Calculated properties

AgKCsSbCl6 (space group F-43m, #216) | PBEsol | average high-frequency dielectric constant: 4.798 | directionally averaged long-wavelength refractive index: 2.191 | refractive index difference n_e − n_o: 0.000
TiZrSrBaO6 (space group I-4, #82) | PBEsol | average high-frequency dielectric constant: 5.536 | directionally averaged long-wavelength refractive index: 2.353 | refractive index difference n_e − n_o: 0.009
Al4ZrTiO10 (space group Amm2) | r2SCAN | average high-frequency dielectric constant: 3.642 | directionally averaged long-wavelength refractive index: 1.908
ordered Sc0.5In0.5N (space group P3m1, #156) | r2SCAN (remark: doubtful) | average high-frequency dielectric constant: 6.820
PdK2F6 (space group Fm-3m, #225) | PBEsol | average high-frequency dielectric constant: 2.377 | directionally averaged long-wavelength refractive index: 1.542 | refractive index difference n_e − n_o: 0.000
NbTaLi2O6 (space group R3, #146) | PBEsol | average high-frequency dielectric constant: 5.379 | directionally averaged long-wavelength refractive index: 2.319 | refractive index difference n_e − n_o: 0.004
Zn2CdMgO4 (space group Amm2, #38) | PBE (remark: doubtful) | average high-frequency dielectric constant: 4.872
Li2ClF (space group P4/mmm, #123) | LDA | average high-frequency dielectric constant: 2.613 | directionally averaged long-wavelength refractive index: 1.617 | refractive index difference n_e − n_o: -0.040
MgAl2S4 (space group Fd-3m) | PBE | average high-frequency dielectric constant: 5.551
NaSbSeTe (space group R3m) | PBEsol (remark: doubtful) | average high-frequency dielectric constant: 14.38 | directionally averaged long-wavelength refractive index: 3.792
Zr2Co2BiSb (space group P-4m2) | PBE (remark: doubtful) | average high-frequency dielectric constant: 19.68 | directionally averaged long-wavelength refractive index: 4.436
AlScO3 (space group R3c, #161) | PW91 | average high-frequency dielectric constant: 4.176 | directionally averaged long-wavelength refractive index: 2.043 | refractive index difference n_e − n_o: -0.064
low quartz (SiO2) | PBEsol | average high-frequency dielectric constant: 2.481 | directionally averaged long-wavelength refractive index: 1.575 | refractive index difference n_e − n_o: 0.009 [expt.: electronic permittivity 2.4 (α-quartz), refractive index 1.553 (quartz, at 589.3 nm, 293 K), size of the birefringence 0.009 (quartz, approximate value)]
In2C3N6 (space group R-3c, #167) | r2SCAN | average high-frequency dielectric constant: 3.829 | directionally averaged long-wavelength refractive index: 1.957 | refractive index difference n_e − n_o: 0.582
RbCsGeF6 (space group F-43m, #216) | PBE | average high-frequency dielectric constant: 1.977 | directionally averaged long-wavelength refractive index: 1.406 | refractive index difference n_e − n_o: 0.000
ordered Si0.25Ge0.75C (space group P-43m, #215) | PBEsol | average high-frequency dielectric constant: 7.788 | directionally averaged long-wavelength refractive index: 2.791 | refractive index difference n_e − n_o: 0.000